Calculated properties

| Formula | Symmetry | System | Method | Remark | Result |
|---|---|---|---|---|---|
| Ta4C2Se2TeS | Cm | - | HSE06+D3(BJ) | - | density of states N(E) averaged over approximately E<sub>F</sub> ± 0.4 eV 0.155 states/eV per atom; mixing energy relative to Ta<sub>2</sub>CSeTe and Ta<sub>2</sub>CSeS in the P3m1 structure 5.805 meV/atom |
| Al<sub>3</sub>Ni<sub>4</sub>Ru<sub>2</sub>Ge<sub>3</sub> | I4/mmm, #139 | - | r2SCAN meta-GGA | - | density of states N(E) averaged over approximately E<sub>F</sub> ± 0.4 eV 0.404 states/eV per atom; max. Γ phonon freq. (computed cell) 343.4 cm⁻¹ |
| Ni<sub>6</sub>ZrHf<sub>2</sub>Sc<sub>3</sub> | C2/m, #12 | - | DFT-LDA | - | density of states N(E) averaged over approximately E<sub>F</sub> ± 0.4 eV 0.890 states/eV per atom |
| TiZr<sub>5</sub>N<sub>6</sub> | P-6m2, #187 | - | DFT (PBEsol) | - | density of states N(E) averaged over approximately E<sub>F</sub> ± 0.4 eV 0.292 states/eV per atom |
| ZnIrSr<sub>2</sub> | Cm, #8 | - | r2SCAN meta-GGA | - | density of states N(E) averaged over approximately E<sub>F</sub> ± 0.4 eV 0.564 states/eV per atom |
| TiSi | Fm-3m, #225 | - | LDA (VWN) | - | density of states N(E) averaged over approximately E<sub>F</sub> ± 0.4 eV 0.382 states/eV per atom |
| Ti<sub>2</sub>HfC<sub>3</sub> | P-3m1, #164 | under 5 GPa pressure | optPBE-vdW | - | density of states N(E) averaged over approximately E<sub>F</sub> ± 0.4 eV 0.144 states/eV per atom |
| Au<sub>2</sub>PtPdCa<sub>4</sub>P<sub>4</sub> | Imm2, #44 | - | BLYP | doubtful | density of states N(E) averaged over approximately E<sub>F</sub> ± 0.4 eV 0.292 states/eV per atom |
| Ru<sub>2</sub>HfY | P4/mmm, #123 | - | HSE06 hybrid DFT | - | density of states N(E) averaged over approximately E<sub>F</sub> ± 0.4 eV 0.339 states/eV per atom; max. Γ phonon freq. (computed cell) 222.8 cm⁻¹ |
| In<sub>2</sub>Ti<sub>5</sub>Hf<sub>3</sub> | C2, #5 | - | r2SCAN meta-GGA | - | density of states N(E) averaged over approximately E<sub>F</sub> ± 0.4 eV 1.069 states/eV per atom; max. Γ phonon freq. (computed cell) 238.1 cm⁻¹; mixing energy relative to Ti<sub>4</sub>In and Hf<sub>4</sub>In in the Immm structure 20.99 meV/atom |
| PdPtS4 | P2/m | - | r2SCAN+rVV10 | - | density of states N(E) averaged over approximately E<sub>F</sub> ± 0.4 eV 0.164 states/eV per atom |
| SnVZr | P4/nmm, #129 | - | HSE12s | - | density of states N(E) averaged over approximately E<sub>F</sub> ± 0.4 eV 0.454 states/eV per atom |
| NiPd<sub>2</sub>Ag<sub>2</sub> | P2/m, #10 | - | AM05+SOC | - | density of states N(E) averaged over approximately E<sub>F</sub> ± 0.4 eV 0.964 states/eV per atom; maximum spin magnetic moment on a single atom 0.609 Bohr magnetons; largest orbital moment magnitude on any atom 0.092 Bohr magnetons |
| Al<sub>3</sub>Ga<sub>2</sub>Se<sub>8</sub> | C2/m, #12 | - | DFT (PBEsol) | - | density of states N(E) averaged over approximately E<sub>F</sub> ± 0.4 eV 0.273 states/eV per atom; VRH shear modulus G 29.29 GPa; Hill-averaged Young's modulus 76.42 GPa; Poisson's ratio from the Hill-averaged bulk and shear moduli 0.304; aggregate compressional wave velocity V<sub>P</sub> 4.550 km s⁻¹; v<sub>t</sub> (polycrystal) 2.412 km s⁻¹ |
| In<sub>4</sub>CuAu | P4/mmm, #123 | - | r2SCAN meta-GGA | - | density of states N(E) averaged over approximately E<sub>F</sub> ± 0.4 eV 0.314 states/eV per atom |
| AlPdNiMg | I4/mmm, #139 | - | DFT (PBEsol) | - | density of states N(E) averaged over approximately E<sub>F</sub> ± 0.4 eV 0.436 states/eV per atom; VRH shear modulus G 43.62 GPa; Hill-averaged Young's modulus 117.0 GPa; max. Γ phonon freq. (computed cell) 337.7 cm⁻¹; mixing energy relative to MgNi<sub>2</sub>Al and MgPd<sub>2</sub>Al in the P4/mmm structure 21.94 meV/atom; Poisson's ratio from the Hill-averaged bulk and shear moduli 0.341 |